First-principles data

According to rev-vdW-DF2, SiHI3 adsorbed on Si-terminated NbSi2(10-12) (remark: an adsorbate has partly split; some starts fell apart, so it may be short-lived) has a shortest I-Nb distance (adsorbate I, surface Nb) of 3.00 Å, a minimum Si(ads)-Si(surf) bond distance of 2.36 Å, a shortest I-Si distance (adsorbate I, surface Si) of 3.02 Å, a longest intra-adsorbate I-Si bond length of 3.10 Å and a r(Si–H) within the adsorbate of 1.50 Å.